Formula  System  Theory  Remark  O 1s XPS binding energy shift vs. the mean over O atoms in the defect-free film [eV]
low-density amorphous InGaZnO4 (5.24 g/cm³)  O atom (neighbours Zn at 1.83 Å (which has 4 O), Zn at 1.95 Å (4 O), In at 2.13 Å (5 O); 2.4 Å from the defect) at interstitial H (charge -1; as H on metal; nearest metals In at 1.8 Å, In at 1.9 Å, Zn at 2.8 Å, Zn at 3.0 Å and Zn at 3.3 Å)  LAK ΔSCF on r2SCAN geometries  not checked against measurements; a learned potential made the glass; usually not the lowest form at this charge; includes a lasting rearrangement of the glass; without the cell's charged background, about 0.2 eV higher per unit of positive charge  -1.13